Simulation summary

| Crystal | Case | Theory | Remark | BE(O 1s) relative to E_vac of the surface prior to adsorption (single-line experimental calibration) [eV] | E_B(O 1s) − E_B(substrate O 1s) [eV] |
|---|---|---|---|---|---|
| amorphous Al₂O₃ surface at a coverage of 7.2 OH per nm² | surface O atom (bonded to H and 2 Al; donating an H bond to O; 2.5 Å below the adsorbate-free surface's top heavy atom) beside intact adsorbed SiF4, coverage 0.90 per nm² | HSE06 ΔSCF on r2SCAN+rVV10 geometries | its lab check passed, but had no case like this; one small patch, and a learned potential made the glass; the surface is metastable, as it has a lower form; a bond of the surface opens | 538.18 | 2.19 |
| SiO₂(101) (α-cristobalite, single SiOH: 4.9 nm⁻²) | surface O atom (bonded to Si, and to In of the adsorbate; 0.4 Å below the adsorbate-free surface's top heavy atom) beside the adsorbed product of the step In-O-H* + HfCl4 → In-O-HfCl3* + HCl (earlier: InMe3 binds at O-H and loses Me as CH4, then H2O replaces the grafted group's Me with OH, releasing CH4 (twice)), coverage 0.61 per nm² | PBEsol ΔSCF on r2SCAN+rVV10 geometries | its lab check passed, but had no case like this; the product may have lower forms | 536.65 | -1.29 |
| amorphous HfO₂ surface at a coverage of 6.7 OH per nm² | surface O atom (bonded to H and Hf, and to Hf of the adsorbate; level with the adsorbate-free surface's top heavy atom; one of 2 alike) beside intact adsorbed HfI4, coverage 0.84 per nm² | HSE06 ΔSCF on r2SCAN+rVV10 geometries | its lab check passed, but had no case like this; one small patch, and a learned potential made the glass | 536.46 | 2.11 |